a-InGaZnO₄ obtained at a quenching rate of 270 K ps⁻¹, Zn atom (bonded to 3 O; to 4 O without the defect; 2.53 Å from the defect) at an O vacancy (charge 0; the missing O was bonded to 1 In, 1 Ga and 2 Zn; nearest metals Ga at 1.5 Å, In at 1.9 Å, Zn at 2.2 Å, Zn at 2.5 Å and In at 3.5 Å)
functional: LAK on r2SCAN geometries
remark: such values missed their lab check; a learned potential made the glass
quadrupole coupling C_Q of ⁶⁷Zn: 51.0 MHz